{"compound": "double perovskite Ba2MnWO6", "system": "temperature: 300", "method": "r²SCAN+U", "remark": "without scattering by spins", "lattice thermal conductivity along the most conductive direction at 300 K (BTE, r2SCAN+U) [W/mK]": 4.30, "directionally averaged isotopically pure lattice thermal conductivity κ_lat at 300 K from the Boltzmann transport equation with r²SCAN+U [W/mK]": 4.32, "κph,a (300 K, r2SCAN+U BTE) [W/mK]": 4.30, "lattice thermal conductivity along the b axis at 300 K (BTE, r2SCAN+U) [W/mK]": 4.30, "lattice thermal conductivity along the c axis at 300 K (BTE, r2SCAN+U) [W/mK]": 4.30}
{"compound": "CuCoO2 delafossite", "system": "temperature: 300", "method": "r²SCAN+U", "lattice thermal conductivity along the most conductive direction at 300 K (BTE, r2SCAN+U) [W/mK]": 119.33, "directionally averaged isotopically pure lattice thermal conductivity κ_lat at 300 K from the Boltzmann transport equation with r²SCAN+U [W/mK]": 117.84, "four-phonon scattering fraction for heat-carrying modes at 300 K from the Boltzmann transport equation with r2SCAN+U [%]": 11.7, "r2SCAN+U BTE phonon MFP at 50% thermal conductivity accumulation at 300 K [nm]": 134.4, "κph,a (300 K, r2SCAN+U BTE) [W/mK]": 119.33, "lattice thermal conductivity along the b axis at 300 K (BTE, r2SCAN+U) [W/mK]": 119.33}
{"compound": "Mg2VO3", "space_group": "P-3m1, trigonal", "system": "temperature: 300", "method": "r²SCAN+U", "remark": "without scattering by spins", "lattice thermal conductivity along the most conductive direction at 300 K (BTE, r2SCAN+U) [W/mK]": 31.95, "directionally averaged isotopically pure lattice thermal conductivity κ_lat at 300 K from the Boltzmann transport equation with r²SCAN+U [W/mK]": 31.81, "κph,a (300 K, r2SCAN+U BTE) [W/mK]": 31.95, "lattice thermal conductivity along the b axis at 300 K (BTE, r2SCAN+U) [W/mK]": 31.95, "lattice thermal conductivity along the c axis at 300 K (BTE, r2SCAN+U) [W/mK]": 24.67}
{"compound": "NiGe(BO3)2", "space_group": "R-3, rhombohedral", "system": "temperature: 300", "method": "r²SCAN+U", "remark": "without scattering by spins", "lattice thermal conductivity along the most conductive direction at 300 K (BTE, r2SCAN+U) [W/mK]": 23.25, "directionally averaged isotopically pure lattice thermal conductivity κ_lat at 300 K from the Boltzmann transport equation with r²SCAN+U [W/mK]": 21.96, "κph,a (300 K, r2SCAN+U BTE) [W/mK]": 23.25, "lattice thermal conductivity along the b axis at 300 K (BTE, r2SCAN+U) [W/mK]": 23.25, "lattice thermal conductivity along the c axis at 300 K (BTE, r2SCAN+U) [W/mK]": 17.09}
{"compound": "paramelaconite (Cu4O3)", "system": "temperature: 300, grain: 50", "method": "r²SCAN+U", "remark": "without scattering by spins", "lattice thermal conductivity along the most conductive direction at 300 K (BTE, r2SCAN+U) [W/mK]": 15.95, "directionally averaged isotopically pure lattice thermal conductivity κ_lat at 300 K from the Boltzmann transport equation with r²SCAN+U [W/mK]": 14.48, "κph,a (300 K, r2SCAN+U BTE) [W/mK]": 15.95, "lattice thermal conductivity along the b axis at 300 K (BTE, r2SCAN+U) [W/mK]": 15.95, "lattice thermal conductivity along the c axis at 300 K (BTE, r2SCAN+U) [W/mK]": 10.24}
{"compound": "delafossite CuInO2", "system": "temperature: 300, grain: 50", "method": "r²SCAN+U", "lattice thermal conductivity along the most conductive direction at 300 K (BTE, r2SCAN+U) [W/mK]": 38.28, "directionally averaged isotopically pure lattice thermal conductivity κ_lat at 300 K from the Boltzmann transport equation with r²SCAN+U [W/mK]": 31.18, "four-phonon scattering fraction for heat-carrying modes at 300 K from the Boltzmann transport equation with r2SCAN+U [%]": 12.0, "r2SCAN+U BTE phonon MFP at 50% thermal conductivity accumulation at 300 K [nm]": 174.8, "κph,a (300 K, r2SCAN+U BTE) [W/mK]": 26.51, "lattice thermal conductivity along the b axis at 300 K (BTE, r2SCAN+U) [W/mK]": 26.51}
{"compound": "Mn2TiO6", "space_group": "P-31m, trigonal", "system": "temperature: 300", "method": "r²SCAN+U", "remark": "without scattering by spins", "lattice thermal conductivity along the most conductive direction at 300 K (BTE, r2SCAN+U) [W/mK]": 16.91, "directionally averaged isotopically pure lattice thermal conductivity κ_lat at 300 K from the Boltzmann transport equation with r²SCAN+U [W/mK]": 16.18, "κph,a (300 K, r2SCAN+U BTE) [W/mK]": 16.91, "lattice thermal conductivity along the b axis at 300 K (BTE, r2SCAN+U) [W/mK]": 16.91, "lattice thermal conductivity along the c axis at 300 K (BTE, r2SCAN+U) [W/mK]": 14.44}
{"compound": "Na2NiO2", "space_group": "Immm, orthorhombic", "system": "temperature: 300", "method": "r²SCAN+U", "lattice thermal conductivity along the most conductive direction at 300 K (BTE, r2SCAN+U) [W/mK]": 47.66, "directionally averaged isotopically pure lattice thermal conductivity κ_lat at 300 K from the Boltzmann transport equation with r²SCAN+U [W/mK]": 23.06, "four-phonon scattering fraction for heat-carrying modes at 300 K from the Boltzmann transport equation with r2SCAN+U [%]": 11.3, "r2SCAN+U BTE phonon MFP at 50% thermal conductivity accumulation at 300 K [nm]": 37.5, "κph,a (300 K, r2SCAN+U BTE) [W/mK]": 11.22, "lattice thermal conductivity along the b axis at 300 K (BTE, r2SCAN+U) [W/mK]": 47.66}
{"compound": "K4Cu6O5", "space_group": "P-62c, hexagonal", "system": "temperature: 300", "method": "r²SCAN+U", "lattice thermal conductivity along the most conductive direction at 300 K (BTE, r2SCAN+U) [W/mK]": 0.75, "directionally averaged isotopically pure lattice thermal conductivity κ_lat at 300 K from the Boltzmann transport equation with r²SCAN+U [W/mK]": 0.53, "four-phonon scattering fraction for heat-carrying modes at 300 K from the Boltzmann transport equation with r2SCAN+U [%]": 30.6, "r2SCAN+U BTE phonon MFP at 50% thermal conductivity accumulation at 300 K [nm]": 3.4, "κph,a (300 K, r2SCAN+U BTE) [W/mK]": 0.42, "lattice thermal conductivity along the b axis at 300 K (BTE, r2SCAN+U) [W/mK]": 0.42}
{"compound": "Cr5O12", "space_group": "R-3", "system": "temperature: 300", "method": "r²SCAN+U", "remark": "without scattering by spins", "lattice thermal conductivity along the most conductive direction at 300 K (BTE, r2SCAN+U) [W/mK]": 1.22, "directionally averaged isotopically pure lattice thermal conductivity κ_lat at 300 K from the Boltzmann transport equation with r²SCAN+U [W/mK]": 1.21, "κph,a (300 K, r2SCAN+U BTE) [W/mK]": 1.20, "lattice thermal conductivity along the b axis at 300 K (BTE, r2SCAN+U) [W/mK]": 1.20, "lattice thermal conductivity along the c axis at 300 K (BTE, r2SCAN+U) [W/mK]": 1.22}
{"compound": "BeWO4", "space_group": "I41/amd, tetragonal", "system": "temperature: 300, grain: 20", "method": "r²SCAN+U", "lattice thermal conductivity along the most conductive direction at 300 K (BTE, r2SCAN+U) [W/mK]": 24.24, "directionally averaged isotopically pure lattice thermal conductivity κ_lat at 300 K from the Boltzmann transport equation with r²SCAN+U [W/mK]": 23.04, "four-phonon scattering fraction for heat-carrying modes at 300 K from the Boltzmann transport equation with r2SCAN+U [%]": 2.5, "r2SCAN+U BTE phonon MFP at 50% thermal conductivity accumulation at 300 K [nm]": 89.9, "κph,a (300 K, r2SCAN+U BTE) [W/mK]": 24.24, "lattice thermal conductivity along the b axis at 300 K (BTE, r2SCAN+U) [W/mK]": 24.24}
{"compound": "TaV3O6", "space_group": "R3, rhombohedral", "system": "temperature: 300", "method": "r²SCAN+U", "remark": "without scattering by spins", "lattice thermal conductivity along the most conductive direction at 300 K (BTE, r2SCAN+U) [W/mK]": 15.28, "directionally averaged isotopically pure lattice thermal conductivity κ_lat at 300 K from the Boltzmann transport equation with r²SCAN+U [W/mK]": 14.31, "κph,a (300 K, r2SCAN+U BTE) [W/mK]": 13.82, "lattice thermal conductivity along the b axis at 300 K (BTE, r2SCAN+U) [W/mK]": 13.82, "lattice thermal conductivity along the c axis at 300 K (BTE, r2SCAN+U) [W/mK]": 15.28}